DFT results

We ran hybrid DFT (HSE06) on a Pt substitutional on Hf (Pt$_{Hf}$) in ordered Hf$_{0.5}$Zr$_{0.5}$O$_2$ in Pc (spin magnetic moments of 1 and 0 μB in charge states -3 and -4, respectively) (remark: it has rearranged away from the named sites; one charge is never the lowest (negative U)) and found that its transition level ε(3-/4-) measured from the VBM is 3.74 eV and its transition level ε(3-/4-) measured down from the CBM is 1.88 eV.

When interstitial H at the Σ3 (112)[1-10] symmetric tilt grain boundary in L12 Al3Sc (number of solute atoms per unit GB area = 1.22 nm⁻²) is calculated with PBEsol + Landauer transport (remark: the same calculation in r2SCAN missed its lab check on pure metals' clean boundaries; may not be converged), the impurity-induced excess boundary resistance (resistance × area) is 0 fΩ m², the specific resistance is 1.74 fΩ m², the average reflection probability R is 49.5 % and the Landauer conductance per unit area is 0.2851 ×10¹⁵ S/m².

When the reaction NH* + O* → OH* + N* on W(110) is calculated with optB88-vdW//rev-vdW-DF2 (remark: the same calculation in rev-vdW-DF2 missed its lab check), the reaction barrier referenced to the separately adsorbed reactants is 1.70 eV.

We ran ωB97X-D3(BJ) on gaseous Te(CF3)Cl⁺ (doublet, cation of: chloro(trifluoromethyl)tellurium) and found that its Hirshfeld atomic charge of Te is 0.75 e, its sum of Hirshfeld atomic charges over the CF3 group is 0.14 e, its Hirshfeld atomic charge of Cl is 0.11 e, its Hirshfeld spin population on the Te atom is 0.82, its Hirshfeld spin population on the CF3 ligand is 0.02 and its Hirshfeld spin population on the Cl atom is 0.16.

We ran ωB97M-V//r2SCAN+rVV10 on Hf(NMe2)4 adsorbed on hydroxylated hexagonal La2O3(0001), with 10.0 OH per nm² (molecular adsorbate, areal density 0.83 nm⁻²) (remark: not checked against measurements; one of several forms of this termination; the surface is metastable, as it has a lower form) and found that its energy of adsorption, negative when adsorption is favorable is -2.21 eV.

We ran ωB97M-V//PBE0-D3(BJ) on gaseous Al(CH3CH(CH2)CH3)3 (10 Pa in N$_2$ carrier gas at 100 Pa) (remark: not checked against measurements) and found that its log10 of the equilibrium share of formula units existing as monomer at 100 °C is 0.0, its log10 of the equilibrium share of formula units existing as monomer at 200 °C is 0.0, its log10 of the equilibrium share of formula units existing as monomer at 300 °C is 0.0 and its log10 of the equilibrium share of formula units existing as monomer at 400 °C is 0.0.

When C2H4 adsorbed on amorphous InGaZnO4 with 6.9 OH per nm² (coverage 0.86 per nm², intact) is calculated with ωB97M-V//r2SCAN+rVV10 (remark: not checked against measurements; one small patch, and a learned potential made the glass; the surface is metastable, as it has a lower form; a bond of the surface opens), the energy of adsorption, negative when adsorption is favorable is -0.80 eV.

We ran rev-vdW-DF2 on an ordered monolayer of the carboxylic acid C13H10O2 (R-COOH → RCOO* + ½ H2, R = biphenyl-4-yl) on bare Mo(110) (3.58 molecules per nm², 1 per cell) (remark: a carboxylate has bent over, and binds through its carbon too) and found that its average number of bonds formed with the substrate is 6 per molecule, its mean bond length between adsorbate O and surface Mo is 2.17 Å and its mean bond length between adsorbate C and surface Mo is 2.46 Å.